At the r2SCAN on r2SCAN+rVV10 geometries level, the adsorbed product of the step O-AlMe(OiPr)* + O3 → O-AlMe(OCMe2-OOOH)* (earlier: AlMe2(OiPr) monomer binds at O-H and loses Me as CH4) on α-cristobalite SiO2(101) with 4.9 single silanols per nm² (coverage 0.61 per nm²) (remark: the product may have lower forms) shows an adsorption-induced vacuum level shift ΔE_vac (relative to the surface without adsorbate) of -0.08 eV.

At the r2SCAN on r2SCAN+rVV10 geometries level, intact adsorbed BrF3 on hydroxylated alpha-phase Al2O3 (0001) with 15.3 × 10¹⁴ bridging OH groups per cm² (coverage 0.73 per nm²) shows an adsorption-induced vacuum level shift ΔE_vac (relative to the surface without adsorbate) of 1.00 eV.

According to r2SCAN on r2SCAN+rVV10 geometries, intact adsorbed benzene on bare Si(100), with buckled dimers (p(2×2)) (coverage 0.85 per nm²) has an adsorption-induced vacuum level shift ΔE_vac (relative to the surface without adsorbate) of -0.72 eV.

At the r2SCAN on r2SCAN+rVV10 geometries level, the adsorbed product of the step O-MoO2Cl* + H2O → O-MoO2(OH)* + HCl (earlier: MoO2Cl2 binds at O-H and loses Cl as HCl) on hydroxylated monoclinic HfO2(-111), with 2.3 terminal OH and 2.3 bridging OH per nm² (coverage 0.76 per nm²) (remark: the product may have lower forms) shows an adsorption-induced vacuum level shift ΔE_vac (relative to the surface without adsorbate) of -0.18 eV.